Computed values

Q: What does LAK + Boltzmann transport with a constant relaxation time give for LiLaBi2 (P4/nmm) (r2SCAN-optimized geometry) (remark: the same calculation in r2SCAN missed its lab check on Hall coefficients for a constant mean free path; without dispersion, so weakly bound layers or chains may lie too far apart; so anisotropic that a polycrystal's value can lie far from the mean)?
A: The low-field Hall coefficient R_0 for H ∥ a at T = 295 K is -23.7 ×10⁻¹⁰ m³/C, the 295 K low-field ordinary Hall coefficient (B along c, electrons negative, holes positive) is 0.720 ×10⁻¹⁰ m³/C and the 295 K ordinary Hall coeff. (low field, avg. over directions, − for electrons, + for holes) is -15.6 ×10⁻¹⁰ m³/C.

Task: estimate the HSE06 + Boltzmann transport with a constant mean free path result for Pt3In7 (Im-3m) (r2SCAN-optimized geometry) (remark: the same calculation in r2SCAN missed its lab check; the mean Hall coefficient's sign depends on the scattering that is assumed).
Answer: 295 K ordinary Hall coeff. (low field, − for electrons, + for holes) 2.45 ×10⁻¹⁰ m³/C

Task: estimate the PBEsol + Boltzmann transport with a constant relaxation time result for L10 PdCd (r2SCAN-optimized geometry) (remark: the same calculation in r2SCAN missed its lab check on Hall coefficients for a constant mean free path; the mean Hall coefficient's sign depends on the scattering that is assumed).
Answer: low-field Hall coefficient R_0 for H ∥ a at T = 295 K -0.330 ×10⁻¹⁰ m³/C, 295 K low-field ordinary Hall coefficient (B along c, electrons negative, holes positive) 1.04 ×10⁻¹⁰ m³/C and 295 K ordinary Hall coeff. (low field, avg. over directions, − for electrons, + for holes) 0.126 ×10⁻¹⁰ m³/C

Task: estimate the PBEsol + Boltzmann transport with a constant relaxation time result for MgNiGe (Pnma) (r2SCAN structure, axes b < a < c) (remark: the same calculation in r2SCAN missed its lab check on Hall coefficients for a constant mean free path; the mean Hall coefficient's sign depends on the scattering that is assumed; so anisotropic that a polycrystal's value can lie far from the mean).
Answer: low-field Hall coefficient R_0 for H ∥ a at T = 295 K 2.35 ×10⁻¹⁰ m³/C, ordinary low-field Hall coefficient R_H for B ∥ b at 295 K (negative for electrons) 0.649 ×10⁻¹⁰ m³/C, 295 K low-field ordinary Hall coefficient (B along c, electrons negative, holes positive) 1.61 ×10⁻¹⁰ m³/C and 295 K ordinary Hall coeff. (low field, avg. over directions, − for electrons, + for holes) 1.54 ×10⁻¹⁰ m³/C

Q: What does HSE06 + Boltzmann transport with a constant mean free path give for B2 RhIn (r2SCAN-optimized geometry) (remark: the same calculation in r2SCAN missed its lab check; the lattice has imaginary phonons at 295 K in one or more functionals; the mean Hall coefficient's sign depends on the scattering that is assumed)?
A: The 295 K ordinary Hall coeff. (low field, − for electrons, + for holes) is -2.20 ×10⁻¹⁰ m³/C.

Task: estimate the PBEsol + Boltzmann transport with a constant relaxation time result for Zr5Sb4 (P6_3/mcm) (r2SCAN-optimized geometry) (remark: the same calculation in r2SCAN missed its lab check on Hall coefficients for a constant mean free path; the mean Hall coefficient's sign depends on the scattering that is assumed; so anisotropic that a polycrystal's value can lie far from the mean).
Answer: low-field Hall coefficient R_0 for H ∥ a at T = 295 K -9.93 ×10⁻¹⁰ m³/C, 295 K low-field ordinary Hall coefficient (B along c, electrons negative, holes positive) 7.05 ×10⁻¹⁰ m³/C and 295 K ordinary Hall coeff. (low field, avg. over directions, − for electrons, + for holes) -4.27 ×10⁻¹⁰ m³/C

Q: What does PBEsol + Boltzmann transport with a constant mean free path give for Al2NiSc (Cmcm) (at the r2SCAN equilibrium geometry, lattice constants ordered a < c < b) (remark: the same calculation in r2SCAN missed its lab check; a component's sign depends on the scattering that is assumed; so anisotropic that a polycrystal's value can lie far from the mean)?
A: The low-field Hall coefficient R_0 for H ∥ a at T = 295 K is 1.46 ×10⁻¹⁰ m³/C, the ordinary low-field Hall coefficient R_H for B ∥ b at 295 K (negative for electrons) is 3.79 ×10⁻¹⁰ m³/C, the 295 K low-field ordinary Hall coefficient (B along c, electrons negative, holes positive) is 1.64 ×10⁻¹⁰ m³/C and the 295 K ordinary Hall coeff. (low field, avg. over directions, − for electrons, + for holes) is 2.30 ×10⁻¹⁰ m³/C.

Q: What does r²SCAN + SOC + Boltzmann transport with a constant mean free path give for purple plague (AuAl2) (r2SCAN-optimized geometry) (remark: the same calculation in r2SCAN missed its lab check)?
A: The 295 K ordinary Hall coeff. (low field, − for electrons, + for holes) is 2.32 ×10⁻¹⁰ m³/C.

Task: estimate the r²SCAN + SOC + Boltzmann transport with a constant mean free path result for LaAu (Cmcm) (r2SCAN structure, axes a < c < b) (remark: the same calculation in r2SCAN missed its lab check; the mean Hall coefficient's sign depends on the scattering that is assumed).
Answer: low-field Hall coefficient R_0 for H ∥ a at T = 295 K -0.290 ×10⁻¹⁰ m³/C, ordinary low-field Hall coefficient R_H for B ∥ b at 295 K (negative for electrons) -0.214 ×10⁻¹⁰ m³/C, 295 K low-field ordinary Hall coefficient (B along c, electrons negative, holes positive) 1.09 ×10⁻¹⁰ m³/C and 295 K ordinary Hall coeff. (low field, avg. over directions, − for electrons, + for holes) 0.197 ×10⁻¹⁰ m³/C

Q: What does LAK + Boltzmann transport with a constant relaxation time give for RbAu3Ga2 (Pnma) (r2SCAN-optimized geometry with lattice parameters b < c < a) (remark: the same calculation in r2SCAN missed its lab check on Hall coefficients for a constant mean free path; so anisotropic that a polycrystal's value can lie far from the mean)?
A: The low-field Hall coefficient R_0 for H ∥ a at T = 295 K is -10.9 ×10⁻¹⁰ m³/C, the ordinary low-field Hall coefficient R_H for B ∥ b at 295 K (negative for electrons) is 19.5 ×10⁻¹⁰ m³/C, the 295 K low-field ordinary Hall coefficient (B along c, electrons negative, holes positive) is 7.46 ×10⁻¹⁰ m³/C and the 295 K ordinary Hall coeff. (low field, avg. over directions, − for electrons, + for holes) is 5.37 ×10⁻¹⁰ m³/C.

Q: What does r²SCAN + Boltzmann transport with a constant relaxation time give for LiSn (P2/m) (crystal structure from r2SCAN, cell edges b, a, c in order of increasing length) (remark: this method missed its lab check on Hall coefficients for a constant mean free path; so anisotropic that a polycrystal's value can lie far from the mean)?
A: The 295 K ordinary Hall coeff. (low field, avg. over directions, − for electrons, + for holes) is 0.642 ×10⁻¹⁰ m³/C.

Task: estimate the HSE06 + Boltzmann transport with a constant relaxation time result for NaSn5 (P-42_1m) (r2SCAN-optimized geometry) (remark: the same calculation in r2SCAN missed its lab check on Hall coefficients for a constant mean free path; so anisotropic that a polycrystal's value can lie far from the mean).
Answer: low-field Hall coefficient R_0 for H ∥ a at T = 295 K -6.41 ×10⁻¹⁰ m³/C, 295 K low-field ordinary Hall coefficient (B along c, electrons negative, holes positive) 0.185 ×10⁻¹⁰ m³/C and 295 K ordinary Hall coeff. (low field, avg. over directions, − for electrons, + for holes) -4.21 ×10⁻¹⁰ m³/C